When an unsaturated bond on a Si atom bonded to three O atoms, close to the interface of SiO2 on Si0.5Ge0.5(001) strained to match Si (3.6 Å into the amorphous SiO2 from interface 2, total charge 0, reaction: Si-H + HCl → Si-Cl + H2) is calculated with r²SCAN+rVV10 + transition-state theory with a kT/h prefactor (remark: one path at one site in one model; not checked against measurements), the decadic logarithm of the forward rate constant in 1/s, corrected for zero-point energy, at 125 °C is -6.0 and the decadic logarithm of the forward rate constant in 1/s, corrected for zero-point energy, at 400 °C is 2.0.

We ran r²SCAN + transition-state theory with a kT/h prefactor on a Si dangling bond (backed by one Ge, one O and one Si) near the interface of HfO2/SiO2 on Si0.5Ge0.5(001) strained to Si (0.7 Å into the Si0.5Ge0.5 from interface 1, the upper (001) face of Si0.5Ge0.5 against SiO2, total charge 0, reaction: among the atoms of Si• + H2S, a step that breaks Ge-Si, Hf-S and S-H and forms Si-H and Si-S) (remark: one path at one site in one model; a more direct path may be much lower; not checked against measurements) and found that its decadic logarithm of the forward rate constant in 1/s, corrected for zero-point energy, at 125 °C is -9.8, its decadic logarithm of the forward rate constant in 1/s, corrected for zero-point energy, at 400 °C is -0.3, its base-10 logarithm of the reverse rate constant (s⁻¹) including zero-point energy at 125 °C is -9.4 and its base-10 logarithm of the reverse rate constant (s⁻¹) including zero-point energy at 400 °C is -0.1.

When a regular O atom near the interface of SiO2 on 4H-SiC(1-100) (1.1 Å into the amorphous SiO2 from interface 1, total charge +1, reaction: H in a bond of the channel → H on the interface's O) is calculated with r²SCAN + transition-state theory with a kT/h prefactor (remark: one path at one site in one model; not checked against measurements), the decadic logarithm of the forward rate constant in 1/s, corrected for zero-point energy, at 125 °C is -0.8, the decadic logarithm of the forward rate constant in 1/s, corrected for zero-point energy, at 400 °C is 5.0, the base-10 logarithm of the reverse rate constant (s⁻¹) including zero-point energy at 125 °C is -9.8 and the base-10 logarithm of the reverse rate constant (s⁻¹) including zero-point energy at 400 °C is -0.3.

We ran HSE06 + transition-state theory with a kT/h prefactor on a regular Si-O bond near the interface of SiO2 on relaxed Si0.25Ge0.75(001) (2.1 Å into the amorphous SiO2 from interface 1, total charge 0, reaction: among the atoms of Si-O + H2, a step that breaks Si-O and H-H and forms Si-H and O-H) (remark: one path at one site in one model; a more direct path may be much lower; not checked against measurements) and found that its decadic logarithm of the forward rate constant in 1/s, corrected for zero-point energy, at 125 °C is -26.6, its decadic logarithm of the forward rate constant in 1/s, corrected for zero-point energy, at 400 °C is -10.2, its base-10 logarithm of the reverse rate constant (s⁻¹) including zero-point energy at 125 °C is -1.3 and its base-10 logarithm of the reverse rate constant (s⁻¹) including zero-point energy at 400 °C is 4.7.